Crystal  System  Functional  Remark  Mean O 1s binding energy of 64 sites minus that of all O atoms in the defect-free film [eV]  O 1s BE shift vs. the defect-free film's O mean (lowest of 64 sites) [eV]  O 1s core-level binding energy shift relative to the O average in the defect-free film (maximum over 64 sites) [eV]  Dispersion (1 s.d.) of oxygen 1s core-level shifts among 64 sites [eV]  Chemical shift of the O 1s binding energy with respect to its average in the defect-free film, averaged over the 3 O atoms bound to 2 Ga and 1 Zn [eV]  Mean O 1s binding energy of the 4 sites bound to 3 Ga minus that of all O atoms in the defect-free film [eV]
a-InGaZnO4 obtained at a quenching rate of 270 K ps⁻¹  random atom, pristine  HSE06 ΔSCF on r2SCAN geometries  not checked against measurements; a learned potential made the glass  0.04  -1.15  1.21  0.46  0.28  0.42